Calculated properties

Pb2SnTiO6 (space group R3m) by HSEsol -> theoretical bandgap energy 4.1 eV
SnSi5 (space group Imm2), under 1.5 GPa pressure by GW (G₀W₀@PBE) -> theoretical bandgap energy 0.8 eV